At the r2SCAN level, ScCu4P2(11-20) (space group R-3m, rhombohedral) (3.9 Å thick layer) shows an average nearest-neighbour interatomic distance of 2.382 Å, a z_max − z_min of the slab's atomic positions of 2.237 Å and a shortest interatomic distance of 2.335 Å.
According to r2SCAN, TiRu6Al5(0 1 0) (space group Cmmm, orthorhombic) (12.7 Å thick layer) has an average nearest-neighbour interatomic distance of 2.569 Å, a z_max − z_min of the slab's atomic positions of 10.55 Å and a shortest interatomic distance of 2.552 Å.